Simulation summary

Experiment gives Cs1 S3 Sn1 (P-1) a band gap of 2.44 eV (triclinic). At the HISS level, Cs1 S3 Sn1 (P-1) shows a calculated band gap of 3.38 eV.
At the r²SCAN level, indium substituting for molybdenum (site 2 of 2) in Mo3 Se6 Ta1 Te2 (P-6m2) (In doping level: 16.7%) shows a density of states within about 0.4 eV of the Fermi level of 0.335 states/eV per atom.
According to vdW-DF3-opt2, the (100) surface of wurtzite-derived Mg2SbN3 (Cmc21) (15.4 Å film) has an electron affinity of 3.60 eV.
At the r²SCAN+rVV10 level, Sb substituting for Mo in W3MoSe4Te4 (P-6m2) (1 in 4) shows a lattice constant a of 3.465 Å, a lattice constant c of 27.19 Å, a mean distance from the doped site to its 6 nearest neighbours of 2.686 Å and a change in volume per atom of 2.085 %.
According to LDA, palladium substituting for iron (next to 8 Fe) in D03 triiron silicide (Pd doping level: 16.7%) has a density of states within about 0.4 eV of the Fermi level of 1.027 states/eV per atom, a spin polarisation near the Fermi level of -19.35 %, a net spin moment of the cell of 9.717 μB and a largest spin moment on one atom of 1.921 μB.
At the HSE06 level, indium substituting for zinc in Cd1 Mg1 Se3 Zn1 (Cm) (1 in every 6 substituted) shows a calculated widest gap near the Fermi level of 1.978 eV and a calculated gap between filled and empty levels of 0.000 eV.
At the PBEsol level, the Al1 Cr4 V1(101) surface (P4/mmm) (d_slab = 5.5 Å) shows a mean distance to the nearest neighbour of 2.286 Å, a distance between the film's outermost nuclei of 4.078 Å and a shortest distance between two atoms of 2.158 Å.
At the MS0 level, the (100) surface of In5PAs4 (I4/mmm) (7.9 Å film) (remark: doubtful) shows a density of states within about 0.2 eV of the Fermi level of 0.453 states/eV per atom.
At the r²SCAN level, the α-sodium monouranate(100) surface (d_slab = 8.5 Å) shows an ionization potential of 5.99 eV.
According to HSE06+BSE, lithium tetraselenophosphate (I-42m) has a binding energy of the lowest direct exciton of 0.629 eV.
At the r²SCAN level, the (100) surface of LaSc2Al2 (P4/mbm) (17.0 Å film) shows a work function of 3.95 eV.
According to PBEsol, the Se4 Sn1 Ta2(100) surface (Imm2) (d_slab = 5.1 Å) has a surface energy of 0.89 J/m2.
At the HSE06 level, ordered In0.6Ga0.4N (Imm2) shows a calculated widest gap near the Fermi level of 1.171 eV and a calculated gap between filled and empty levels of 1.171 eV.
According to HSE06, C1 Hf2 N2 Nb1 (I4mm) (remark: doubtful: it includes the strain energy of another functional's geometry) has a formation energy of -1.34 eV/atom.
According to r²SCAN, iridium substituting for rhodium in Rh1 Zn7 (Fm-3m) (1 in every 4 substituted) has a substitution energy of 0.51 eV.
According to HSE06, zinc substituting for manganese in Al12 Mn1 (Im-3) (1 in every 4 substituted) has a density of states within about 0.4 eV of the Fermi level of 0.287 states/eV per atom.